First-principles data

With r²SCAN, we obtain for the (210) surface of LuPtP [Pnma] a surface energy of 0.95 J/m2. With r²SCAN+rVV10, we obtain for Zr3As(211) [P4_2/n] a surface energy of 1.99 J/m2.